Calculated properties

## BiScTe₃ in R3m
r2SCAN+D3(BJ) results
average volume per atom: 31 Å³ per atom